First-principles data

| compound | system | functional | remark | Fermi-level-independent charge state within the band gap of Si [e] |
|---|---|---|---|---|
| C on Si's site near the interface of SiO2 on Si(001) (model 3) | d = 1.4 Å from interface 2 into a-SiO₂, local coordination 4 × O | DFT-r2SCAN | one site in one model; shallow levels aren't counted | 0.00 |